Tl₂VSCl₅ (space group I4mm) was studied in LAK, where its hole mass (harmonic mean over directions) equals 1.939 m_e. Within optB88-vdW, InGaMgO₄ (space group R3m) (-0.8% (0001) biaxial strain) is found to have an energy relative to the unstrained cell of 1.014 meV/atom and a mean in-plane stress, positive in tension of -2.035 GPa.